At the PET-OMat-S (machine-learned potential) level, the MgSc3Ni2 (110) surface (P4/mmm) (6.7 Å thick) shows a surface energy of 1.10 J/m².
According to PBEsol, the (110) surface of Fe2AlSi (P4/mmm) (11.8 Å film) has a surface energy of 2.48 J/m².
According to PBEsol, the (001) surface of Pt4Ag (C2/m) (17.9 Å film) has a surface energy of 2.30 J/m².
At the PBEsol level, a (100)-oriented surface of potassium monophosphide (KP) (P212121) (6.0 Å thick) shows a surface energy of 0.32 J/m².
At the PBEsol level, the (100) surface of YFe4As2 (P42/mnm) (7.1 Å film) shows a surface energy of 1.88 J/m².
At the optPBE-vdW level, the Rh2AgGa2 (100) surface (P4/mbm) (14.2 Å thick) (remark: doubtful: it includes the strain energy of another functional's geometry) shows a surface energy of 1.66 J/m².
According to r2SCAN, the CsPb2Cl5 (100) surface (Immm) (10.8 Å thick) has a surface energy of 0.23 J/m².
At the PBEsol level, the (11-20) surface of PbAl2ZrO6 (P-3m1) (6.9 Å film) shows a surface energy of 0.53 J/m².
According to r2SCAN, the IrCo2NiGa4 (10-10) surface (R-3m) (5.9 Å thick) has a surface energy of 1.74 J/m².
At the LDA level, the zinc-blende boron arsenide (110) surface (22.0 Å thick) (remark: doubtful: it includes the strain energy of another functional's geometry) shows a surface energy of 1.85 J/m².
According to r2SCAN, the OsBiSe (010) surface (P21/c) (16.0 Å thick) has a surface energy of 0.98 J/m².
According to PET-OMAD-S (machine-learned potential), a (110)-oriented surface of aluminum arsenide (AlAs) (8.0 Å thick) has a surface energy of 0.77 J/m².
At the PBEsol level, the Nb2RuAl3 (10-10) surface (P63/mmc) (8.9 Å thick) shows a surface energy of 1.94 J/m².
At the PBEsol level, the Rh4CoGa5 (110) surface (P4/mmm) (4.2 Å thick) shows a surface energy of 1.74 J/m².
At the HSE06 level, the (10-10) surface of Ca2Ag (P-62m) (21.2 Å film) (remark: doubtful: it includes the strain energy of another functional's geometry) shows a surface energy of 0.55 J/m².
According to r2SCAN+SOC, the Hf3PtAl3Ge2 (10-10) surface (P-62m) (11.7 Å thick) (remark: doubtful: it includes the strain energy of another functional's geometry) has a surface energy of 1.34 J/m².
At the HSEsol level, the Ca6IrAg5 (100) surface (Cmmm) (7.6 Å thick) (remark: doubtful: it includes the strain energy of another functional's geometry) shows a surface energy of 0.67 J/m².
According to HSE06, the Hf4VN4 (110) surface (I4/m) (9.8 Å thick) (remark: doubtful: it includes the strain energy of another functional's geometry) has a surface energy of 2.85 J/m².
According to MACE-MPA-0+D3(BJ) (machine-learned potential), the (11-20) surface of Rb2NaMnH6 (P-3m1) (8.9 Å film) has a surface energy of 0.34 J/m².
At the PBEsol level, the (11-20) surface of Mg2Pb3S3Se2 (R3m) (8.1 Å film) (remark: doubtful: the cells may differ in a second way, such as a distortion that only some of them made, so their differences needn't come from the stated change) shows a surface energy of 0.42 J/m².
At the BLYP level, the SrRhCoSi2 (100) surface (I-4m2) (8.0 Å thick) (remark: doubtful: it includes the strain energy of another functional's geometry) shows a surface energy of 1.08 J/m².
According to r2SCAN, the (010) surface of GaAl2PSb2 (Cm) (4.2 Å film) has a surface energy of 0.55 J/m².
According to HSE06, the (010) surface of WMoGe4 (Cmmm) (4.1 Å film) (remark: doubtful: it includes the strain energy of another functional's geometry) has a surface energy of 1.78 J/m².
According to r2SCAN, the NaBaHgBi (110) surface (F-43m) (11.3 Å thick) has a surface energy of 0.39 J/m².
According to r2SCAN+SOC, the Pb3S2I2 (110) surface (C2/m) (12.3 Å thick) has a surface energy of 0.18 J/m².
At the HSE06 level, a (010)-oriented surface of potassium ditungstate (K2W2O7) (P21/c) (13.7 Å thick) shows a surface energy of 0.18 J/m².
According to HSE06, the (010) surface of Y4CuIn (P21/m) (13.9 Å film) (remark: doubtful: it includes the strain energy of another functional's geometry) has a surface energy of 1.16 J/m².
According to WC, the SiN2 (110) surface (Pa-3) (6.3 Å thick) (remark: doubtful: it includes the strain energy of another functional's geometry) has a surface energy of 4.75 J/m².
According to PBEsol, the (100) surface of FePt2Ga (I4/mmm) (7.8 Å film) has a surface energy of 2.01 J/m².
At the MS1 level, the MgHfNi2Bi2 (110) surface (I-42d) (8.7 Å thick) (remark: doubtful: it includes the strain energy of another functional's geometry) shows a surface energy of 1.27 J/m².
At the r2SCAN level, the RbAu2PSe4 (010) surface (I222) (16.0 Å thick) shows a surface energy of 0.11 J/m².
At the PBEsol level, the Co3Si (001) surface (Cmcm) (7.3 Å thick) shows a surface energy of 2.88 J/m².